DFT results

KB4N4 in R3m, No. 160 was studied in r2SCAN+rVV10, where its magnetic moment equals 0.00 μB per atom.

TiOF in P4/mmm was studied in DFT-r2SCAN (remark: the magnetic order is undecided), where its magnetic moment equals 0.00 μB per atom.

HfNb2C3 in P4/nmm, No. 129 was studied in DFT-r2SCAN, where its magnetic moment equals 0.00 μB per atom.

AgIn5S8 in F-43m was studied in r2SCAN+rVV10, where its magnetic moment equals 0.00 μB per atom.

Within DFT-r2SCAN, Ti2Nb2O9 in Cmcm, No. 63 is found to have a magnetic moment of 0.00 μB per atom.

Within DFT-r2SCAN, Sc2Si4O11 in C2/c, No. 15 is found to have a magnetic moment of 0.00 μB per atom.

Within DFT-r2SCAN, Pt3In2S2 in R-3m is found to have a magnetic moment of 0.00 μB per atom.

Ru4TlSb9Te3 in R3, No. 146 was studied in DFT-r2SCAN, where its magnetic moment equals 0.00 μB per atom.

Within r2SCAN+rVV10, Ti3Nb3Sb2 in R32, No. 155 is found to have a magnetic moment of 0.00 μB per atom.

Ca4LaIr in I4/m, No. 87 was studied in DFT-r2SCAN, where its magnetic moment equals 0.00 μB per atom.

Within r2SCAN+rVV10, ScMgAl2 in P4_2/mmc, No. 131 is found to have a magnetic moment of 0.00 μB per atom.

Within r2SCAN+rVV10, Na2SnS3 in C2/m, No. 12 is found to have a magnetic moment of 0.00 μB per atom.

Within r2SCAN+rVV10, In2TeO5 in P-1, No. 2 is found to have a magnetic moment of 0.00 μB per atom.

Within B3LYP, TiO2 in P-3m1, No. 164 is found to have a magnetic moment of 0.00 μB per atom.

Li2Sr2Ca2Ge2Te4Se3 in P1, No. 1 was studied in r2SCAN+rVV10, where its magnetic moment equals 0.00 μB per atom.

Ti4ON4 in I4/m, No. 87 was studied in DFT-PBEsol, where its magnetic moment equals 0.00 μB per atom.

AgSi2AsP2 in Cc was studied in DFT-r2SCAN, where its magnetic moment equals 0.00 μB per atom.

HfNbBi2 in P4mm, No. 99 was studied in r2SCAN+D4, where its magnetic moment equals 0.00 μB per atom.

Within DFT-r2SCAN, ZrGeO4 in I4_1/amd, No. 141 is found to have a magnetic moment of 0.00 μB per atom.

Within DFT-PBEsol, Y3AlB in Pm-3m, No. 221 is found to have a magnetic moment of 0.00 μB per atom.

PbMnGeO5 in Pbam, No. 55 was studied in r2SCAN+U, where its magnetic moment equals 0.00 μB per atom.

Within DFT-PBEsol, YNi2CuBe2 in Cmmm, No. 65 is found to have a magnetic moment of 0.00 μB per atom.

Pb3Bi2Te6 in C2/m, No. 12 was studied in r2SCANh, where its magnetic moment equals 0.00 μB per atom.

CuO in Pnma was studied in r2SCAN+U, where its magnetic moment equals 0.00 μB per atom.

Within DFT-r2SCAN, AlCr2Nb3O12 in P2/c, No. 13 is found to have a magnetic moment of 0.00 μB per atom.

Within r2SCAN+rVV10, Cu(SCN)2 in P-1, No. 2 is found to have a magnetic moment of 0.00 μB per atom.

SrAg2SiSe4 in I-42m, No. 121 was studied in revTPSS, where its magnetic moment equals 0.00 μB per atom.

Ni5O6 in C2/m was studied in r2SCAN+U, where its magnetic moment equals 0.36 μB per atom.

L10 MgIn was studied in DFT-r2SCAN, where its magnetic moment equals 0.00 μB per atom.

Within r2SCAN+rVV10, SrAlH5 in P212121 is found to have a magnetic moment of 0.00 μB per atom.

NaTi2BrCl8 in P2_1/m, No. 11 was studied in r2SCAN+U+rVV10, where its magnetic moment equals 0.00 μB per atom.

Re3B in Pnma was studied in DFT-r2SCAN, where its magnetic moment equals 0.00 μB per atom.